When Si_i in 3C-carborundum (3C polytype, charge +1, spin 1/2, about Cs symmetry, nucleus: C with 4 Si at 1.85 to 1.90 Å, 4.25 Å from the atom with the most spin, mean of 2 alike) is calculated with r2SCAN on HSE06 geometries (remark: this charge is never the stable one; the state is in doubt; in a test radical the isotropic part was over 25% off the all-electron value), the isotropic HFCC for ¹³C is 33.4 MHz and the dipolar ¹³C hyperfine coupling constant T (A∥ = a_iso + 2T) is 1.92 MHz.